At the DFT (r2SCAN) level, a substitutional Ir impurity at the Mo site in BaMoO4 (C2/c) (sublattice concentration 1/4) shows a lattice parameter along the a axis of 7.958 Å, a unit cell dimension b of 12.78 Å, a c-axis length of 5.626 Å, an average distance from the impurity site to the 4 nearest atoms of 1.816 Å and a change in average atomic volume of 0.518 %.

At the MS0 level, neutral Ar at an interstitial site in CsAlTe3 (P21/c) (40-atom host supercell) shows a calculated max. energy gap near E_F of 1.698 eV and a calculated electronic gap between occupied and empty levels of 1.698 eV.

According to DFT-PBEsol, PdNi2 (P-3m1) has a speed of sound (shear waves, polycrystal) of 2.902 km/s and a θ_D from the mean sound velocity of 422.9 K.

At the DFT (r2SCAN) level, Ta4Cr3 (P6/mmm) shows a mean density of states in a window of roughly ±0.4 eV centred on E_F of 0.759 states/eV per atom.

According to DFT (r2SCAN), the (10-10) surface of Ca3Bi2Sb (P63/mcm) (14.3 Å film) (remark: doubtful) has a surface energy γ of 0.6 J m⁻².

At the DFT (LDA) level, a 2D form of Cu2CrSe4 (I-42m) (3L) shows a conduction band minimum below the vacuum level of 5.1 eV.

At the DFT-PBEsol level, Mo6Co (I4/mmm) shows an average volume per atom of 15 Å3/atom.

According to MACE-MPA-0 (machine-learned potential), BeCuS2 (P-4m2) has an average volume per atom of 16 Å3/atom.

At the MS-B86bl level, Pt3Au (Pmmm) shows a mean density of states in a window of roughly ±0.4 eV centred on E_F of 1.236 states/eV per atom.

According to DFT-PBEsol, a (10-10)-oriented MgZn2O3 surface (P-3m1) (7.8 Å thick layer) has a surface energy γ of 2.0 J m⁻².

According to hybrid DFT (HSE06), a neutral Pb vacancy defect in HPbSeBr (C2/m) (pure-element reservoirs, 24-atom supercell) (remark: doubtful: it includes the strain energy of another functional's geometry) has a formation enthalpy of 2.2 eV.

At the DFT (r2SCAN) level, a substitutional Ga impurity at the Cd site in Cs2Cd2AsBi (P4mm) (sublattice concentration 1/8) shows a substitutional energy of 0.4 eV.